crystal & system & method & remark & result \\
\hline
gaseous HfCpCl2 & name: dichloro(cyclopentadienyl)hafnium & ωB97M-V//ωB97X-D3(BJ) & not checked against measurements; a ground state's spin is unsure & EA_ad 0.72 eV; E(neutral) − E(anion) at the anion's equilibrium geometry 0.86 eV \\
gaseous SiCl(NEtMe) & name: chloro(ethylmethylamido)silicon & ωB97M-V//ωB97X-D3(BJ) & not checked against measurements & EA_ad 0.13 eV \\
gaseous Al(OH)3 & name: trihydroxoaluminium & CCSD(T)//ωB97X-D3(BJ) & not checked against measurements; the ion is at best metastable & EA_ad 0.02 eV; E(neutral) − E(anion) at the anion's equilibrium geometry 0.92 eV \\
gaseous TeS2 & name: tellurium disulfide & PBE0-D3(BJ)//ωB97X-D3(BJ) & this method's mean absolute error is over its lab check's limit & EA_ad 2.70 eV \\
gaseous IrMeF & name: fluoro(methyl)iridium & CCSD(T)//ωB97X-D3(BJ) & not checked against measurements; includes a large, rough spin-orbit shift; a ground state's spin is unsure & adiabatic electron affinity (rearranged anion) 2.52 eV \\
gaseous ZrHCl2 & name: dichlorohydridozirconium & ωB97M-V//ωB97X-D3(BJ) & not checked against measurements; a ground state's spin is unsure & EA_ad 1.30 eV; E(neutral) − E(anion) at the anion's equilibrium geometry 1.46 eV \\
gaseous Sc(vinyl)Cl & name: chloro(vinyl)scandium & ωB97M-V//ωB97X-D3(BJ) & not checked against measurements & EA_ad 0.89 eV \\
gaseous GeMe2(NSi2H6) & name: (disilylamido)dimethylgermanium & ωB97M-V//ωB97X-D3(BJ) & not checked against measurements & EA_ad 1.95 eV \\
gaseous ZrF4(thf) & name: tetrafluoro(tetrahydrofuran)zirconium & B2GP-PLYP-D3(BJ)//ωB97X-D3(BJ) & not checked against measurements; the ion is at best metastable; a dipole-bound anion wouldn't show in this basis & EA_ad -0.21 eV \\
gaseous SiF3(NHMe) & name: trifluoro(methylamino)silane & ωB97M-V//ωB97X-D3(BJ) & not checked against measurements; the ion is at best metastable; a dipole-bound anion wouldn't show in this basis & EA_ad -0.84 eV \\
gaseous LaO & name: lanthanum monoxide & CCSD(T)//ωB97X-D3(BJ) & not checked against measurements; the ion may have a lower form & EA_ad 1.02 eV; E(neutral) − E(anion) at the anion's equilibrium geometry 1.10 eV \\
gaseous SnMe3(OAc) & name: (acetato)trimethyltin & B2GP-PLYP-D3(BJ)//ωB97X-D3(BJ) & not checked against measurements; the ion is at best metastable & adiabatic electron affinity (rearranged anion) -0.09 eV; vertical detachment energy of the rearranged negative ion 1.83 eV \\
gaseous Rh(CO)(OH2) & name: aqua(carbonyl)rhodium & ωB97M-V//ωB97X-D3(BJ) & not checked against measurements & EA_ad 0.83 eV \\
gaseous (CH3)2CC(OH)CHC(O)C(CH3)3 & - & ωB97M-V//ωB97X-D3(BJ) & not checked against measurements & EA_ad 1.87 eV \\
gaseous Ta(NMe2)3 & name: tris(dimethylamido)tantalum & B2GP-PLYP-D3(BJ)//ωB97X-D3(BJ) & not checked against measurements; spin-contaminated; an electronic state is unsure; the ion is at best metastable & EA_ad -0.43 eV; E(neutral) − E(anion) at the anion's equilibrium geometry 0.04 eV \\
gaseous LaCp2 & name: bis(cyclopentadienyl)lanthanum & ωB97M-V//ωB97X-D3(BJ) & not checked against measurements; a ground state's spin is unsure; spin-contaminated & EA_ad 0.39 eV \\
gaseous SiH3Cl & name: chlorosilane & PBE0-D3(BJ)//ωB97X-D3(BJ) & this method's mean absolute error is over its lab check's limit; the ion is at best metastable & EA_ad -0.20 eV \\
gaseous CrOF4 & name: tetrafluorooxochromium & B2GP-PLYP-D3(BJ)//ωB97X-D3(BJ) & not checked against measurements; spin-contaminated & EA_ad 4.43 eV; E(neutral) − E(anion) at the anion's equilibrium geometry 4.43 eV \\
gaseous Mo(SiMe3)F5 & name: pentafluoro(trimethylsilyl)molybdenum & PBE0-D3(BJ)//ωB97X-D3(BJ) & not checked against measurements; lacks the spin-orbit correction; the neutral has a lower form & electron affinity (adiabatic, anion in loosely held pieces) 3.52 eV \\
gaseous Hf(NMe2)3(OH) & name: tris(dimethylamido)(hydroxo)hafnium & ωB97M-V//ωB97X-D3(BJ) & not checked against measurements; more diffuse functions might bind the anion more; the ion is at best metastable & EA_ad -0.69 eV; E(neutral) − E(anion) at the anion's equilibrium geometry 0.18 eV \\
gaseous NiCl(py) & name: chloro(pyridine)nickel & ωB97M-V//ωB97X-D3(BJ) & not checked against measurements; an electronic state is unsure; spin-contaminated & EA_ad 0.96 eV \\
gaseous InH(SMe) & name: hydrido(methanethiolato)indium & ωB97M-V//ωB97X-D3(BJ) & not checked against measurements & EA_ad 1.93 eV \\
gaseous Si(CH2SiMe3)F3 & name: trifluoro(trimethylsilylmethyl)silane & B2GP-PLYP-D3(BJ)//ωB97X-D3(BJ) & the ion is at best metastable; a dipole-bound anion wouldn't show in this basis & EA_ad -0.91 eV \\
gaseous IrMeCl3 & name: trichloro(methyl)iridium & B2GP-PLYP-D3(BJ)//ωB97X-D3(BJ) & not checked against measurements; a ground state's spin is unsure & EA_ad 3.32 eV; E(neutral) − E(anion) at the anion's equilibrium geometry 3.55 eV \\